Computed values

At the DFT-PBEsol level, ZnSiN2 in No. 156 shows an elastic Debye temperature θD of 672.6 K.
According to DFT-PBEsol, MgZnSe2 in No. 156 (remark: without LO-TO splitting) has a highest-frequency Γ mode without LO–TO splitting of 292 cm⁻¹.
According to DFT-PBE, rutile SnO2 in P42/mnm (at 3 GPa) has a conduction-band effective mass of 0.19 mₑ. Measurements on SnO2 (P42/mnm) at ambient pressure find an electron mass of 0.3 m_e (density-of-states).
According to PET-OMAD-S (machine-learned potential), CaAl2Si2 in No. 164 (remark: without LO-TO splitting) has a highest-frequency Γ mode without LO–TO splitting of 374 cm⁻¹.